DFT results

Sc2Cu2Si3 in Cmcm by DFT (r2SCAN) => average QTAIM charge of Sc 1.54 e, average QTAIM charge of Cu -0.37 e, average QTAIM charge of Si -0.77 e
CaGa2Se4O12 in P-1, triclinic by DFT (r2SCAN) => formation energy -1.47 eV atom⁻¹